- Ru(cyclo[CCHCHCHCH])(CH₃)(CO)₂/Ru(0001): rev-vdW-DF2 minimum Ru(ads)-Ru(surf) bond distance 2.52 angstrom, minimum adsorbate–surface C–Ru distance 2.02 angstrom, r_max(Ru–C), adsorbate-internal bonds 2.07 angstrom, d_max(C-C) within the adsorbate 1.49 angstrom, Ru–O bond length in the adsorbate 2.22 angstrom, r_max(C–O), adsorbate-internal bonds 1.25 angstrom